## a free-standing (101) film of 6 cation layers cut from tetragonal (P42/nmc) Hf0.5Zr0.5O2, indexed on a 3.6 × 3.6 × 5.2 Å cell, Hf and Zr in alternate planes, with 2 H2O taken up on each face, doped with 1 Sr for Hf and 1 O vacancy per 45 Å² cell, dopants in the outermost cation layer at the face with the higher vacuum level before doping
r²SCAN+rVV10 results
remark: not checked against measurements
E_sol vs. SrO (rock salt, consumed) and HfO2 (monoclinic, released): -1.519 eV per Sr